First-principles data

## ordered Ga0.5Al0.5Sb0.5P0.5 [P3m1]
DFT (LDA) results
remark: doubtful: it includes the strain energy of another functional's geometry
energy of mixing from GaAlP2 and GaAlSb2 in the P3m1 structure: 112.7 meV/atom

## ordered Ga0.5Al0.5Sb0.25P0.75 [P3m1]
DFT-PBEsol results
remark: doubtful: the cell and its end members may not have kept one structure
energy of mixing from GaAlP2 and GaAlSb2 in the P3m1 structure: 80.15 meV/atom